We ran LAK on r2SCAN geometries on a Ga atom (neighbours O at 1.87, 1.95, 2.00 and 2.02 Å; H at 1.69 Å; nearest metal Ga at 2.99 Å; 1.69 Å from the defect) at an O vacancy holding two H (charge 0; as two H on metals; the missing O was bonded to 2 Ga and 1 Zn; nearest metals Ga at 1.7 Å, Ga at 1.9 Å, Zn at 2.0 Å, Ga at 3.0 Å and Ga at 3.2 Å) in amorphous Ga-Zn mixed oxide with a molar Ga-to-Zn ratio of 5:1 (remark: such values missed their lab check; a learned potential made the glass) and found that its C_Q(⁷¹Ga) is 17.8 MHz and its EFG asymmetry parameter η is 0.72. We ran LAK on r2SCAN geometries on a Ga atom (bonded to 4 O at 1.81 to 1.87 Å) (the 3rd highest in coupling of 3 such) in amorphous Ga-Zn mixed oxide with a molar Ga-to-Zn ratio of 2:1 (defect-free, melt-quenched sample 3) (remark: such values missed their lab check; a learned potential made the glass) and found that its C_Q(⁷¹Ga) is -14.6 MHz. We ran r2SCAN on a Ga atom (bonded to 4 O; 3.00 Å from the defect) at an O vacancy (charge +2; the missing O was bonded to 1 Ga and 2 Zn; nearest metals Zn at 2.3 Å, Zn at 2.4 Å, Ga at 2.5 Å, Zn at 2.9 Å and Ga at 3.0 Å) in non-crystalline In–Ga–Zn oxide with [In]:[Ga]:[Zn] = 1:3:6 (remark: such values missed their lab check; a learned potential made the glass) and found that its C_Q(⁷¹Ga) is -14.7 MHz and its EFG asymmetry parameter η is 0.84. When a Ga atom (bonded to 4 O; 3.77 Å from the defect) at an O vacancy holding one H (charge -1; as H on metal; the missing O was bonded to 2 In and 2 Ga; nearest metals Ga at 1.8 Å, In at 2.3 Å, In at 2.6 Å, Ga at 3.4 Å and Ga at 3.5 Å) in amorphous In-Ga mixed oxide with a molar In-to-Ga ratio of 3:1 is calculated with HSE06 on r2SCAN geometries (remark: such values missed their lab check; a learned potential made the glass; the structure isn't a minimum in HSE06; it may ionize in a larger cell; metals trap two of the electrons, and in HSE06 such forms are almost never as stable as charge +1; includes a lasting rearrangement of the glass), the C_Q(⁷¹Ga) is -11.2 MHz. We ran LAK on r2SCAN geometries on a Ga atom (bonded to 4 O; 3.73 Å from the defect) at an O vacancy holding two H (charge +2; as one H on metal and a hydroxyl; the missing O was bonded to 1 Ga and 3 Zn; nearest metals Zn at 1.7 Å, Zn at 2.0 Å, Zn at 2.9 Å, Ga at 3.0 Å and Zn at 3.1 Å) in amorphous Ga-Zn mixed oxide with a molar Ga-to-Zn ratio of 1:2 (remark: such values missed their lab check; a learned potential made the glass; includes a lasting rearrangement of the glass) and found that its C_Q(⁷¹Ga) is -13.6 MHz. We ran r2SCAN on a Ga atom (bonded to 6 O; to 5 O without the defect; 3.89 Å from the defect) at an O vacancy holding one H (charge -1; as H on metal; the missing O was bonded to 2 In and 2 Ga; nearest metals Ga at 1.8 Å, In at 2.4 Å, Ga at 2.5 Å, In at 3.1 Å and In at 3.3 Å) in non-crystalline In–Ga–Zn oxide with [In]:[Ga]:[Zn] = 2:3:1 (remark: such values missed their lab check; a learned potential made the glass; it may ionize in a larger cell; metals trap two of the electrons, and in HSE06 such forms are almost never as stable as charge +1) and found that its C_Q(⁷¹Ga) is 10.7 MHz and its EFG asymmetry parameter η is 0.27. When a Ga atom (bonded to 4 O; 2.70 Å from the defect) at an O vacancy holding two H (charge 0; as two H on metals; the missing O was bonded to 2 In and 1 Ga; nearest metals Ga at 1.7 Å, In at 2.2 Å, In at 2.2 Å, In at 3.6 Å and Ga at 3.7 Å) in amorphous In-Ga oxide (In:Ga = 1:1) is calculated with r2SCAN (remark: such values missed their lab check; a learned potential made the glass), the C_Q(⁷¹Ga) is -18.4 MHz and the EFG asymmetry parameter η is 0.85. When a Ga atom (bonded to 4 O; 2.77 Å from the defect) at interstitial H (charge +1; as a hydroxyl; nearest metals Ga at 2.3 Å, In at 2.4 Å, Ga at 2.5 Å, In at 2.7 Å and Ga at 2.8 Å) in amorphous In-Ga mixed oxide with a molar In-to-Ga ratio of 1:5 is calculated with LAK on r2SCAN geometries (remark: such values missed their lab check; a learned potential made the glass), the C_Q(⁷¹Ga) is 21.4 MHz.